Simulation summary

At the r²SCAN on HSE06 geometries level, a nearest-neighbor Zr_Al–Y_Al pair in AlN (aluminium nitride) (charge 0, spin 1/2, about Cs symmetry, nucleus: Al with 4 N at 1.87 to 1.93 Å, 3.0 Å from the atom with the most spin) (remark: the isotropic part lacks core polarization) shows a ²⁷Al isotropic hyperfine coupling constant of 30.5 MHz and a ²⁷Al dipolar hyperfine coupling b (A_∥ = a_iso + 2b) of 1.01 MHz.